Calculated properties

Crystal & System & Theory & Remark & Solute segregation energy from its most stable site in bulk Mo to the most favourable segregation site (negative for exothermic segregation) [eV] \\
\hline
Cu at the Σ13 (431)[-111] symmetric tilt grain boundary in bcc Mo & 0.99 solute atoms per nm² & DFT (r2SCAN) & this method missed its lab check & -0.73 \\